{"compound": "silicon (100) surface in the 2×1 reconstruction with one fluorine atom at each end of every dimer", "system": "etch step (*Si)2(*SiF)Si• + CH2F2(g) → (*Si)2(*SiF)SiF + CH2F(g) (the dangling bond taking F from CH2F2), simulation box with 1.18 nm² in-plane area", "method": "transition-state theory on rev-vdW-DF2//r²SCAN+rVV10", "remark": "r2SCAN+rVV10 missed its lab check on barriers; semilocal DFT tends to lower or remove radicals' barriers", "log₁₀[r(1 Torr, 25 °C)/s⁻¹] for reaction from the gas phase (r per free site)": -2.9, "log₁₀[r(1 Torr, 250 °C)/s⁻¹] for reaction from the gas phase (r per free site)": -0.4, "log₁₀[r(1 Torr, 600 °C)/s⁻¹] for reaction from the gas phase (r per free site)": 1.1, "decadic logarithm of the barrier-crossing rate constant in s⁻¹ from the adsorbed state at 25 °C": 2.1, "decadic logarithm of the barrier-crossing rate constant in s⁻¹ from the adsorbed state at 250 °C": 6.8, "decadic logarithm of the barrier-crossing rate constant in s⁻¹ from the adsorbed state at 600 °C": 9.4}
{"compound": "TMS-functionalized amorphous SiO₂ with 2.1 O-TMS groups/nm² and 2.1 OH groups/nm²", "system": "etch step (*O)3Si(OSi(CH3)3) + HCl(g) → (*O)2SiCl(OSi(CH3)3) + *OH (HCl breaking the Si-O back bond), initial coordination shell of the reacting Si: 4 O at 1.59, 1.61, 1.65 and 1.65 Å, scissile bond 1.65 Å, supercell area 1.45 nm²", "method": "transition-state theory on HSE06-D3(BJ)//r²SCAN+rVV10", "remark": "r2SCAN+rVV10 missed its lab check on barriers; one patch of a glass that a learned potential made; one site of one small amorphous model", "log₁₀[r(1 Torr, 25 °C)/s⁻¹] for reaction from the gas phase (r per free site)": -20.3, "log₁₀[r(1 Torr, 250 °C)/s⁻¹] for reaction from the gas phase (r per free site)": -10.5, "log₁₀[r(1 Torr, 600 °C)/s⁻¹] for reaction from the gas phase (r per free site)": -5.3, "decadic logarithm of the barrier-crossing rate constant in s⁻¹ from the adsorbed state at 25 °C": -16.1, "decadic logarithm of the barrier-crossing rate constant in s⁻¹ from the adsorbed state at 250 °C": -4.0, "decadic logarithm of the barrier-crossing rate constant in s⁻¹ from the adsorbed state at 600 °C": 2.4}